MgZn<sub>2</sub>O<sub>3</sub> (space group C2/m), biaxial ε<sub>∥</sub> = -0.75%, (001) plane by rigid-ion Morse (force field) -> energy relative to the unstrained structure 1.239 meV/atom, average of the two in-plane principal stresses (tension taken as positive) -2.918 GPa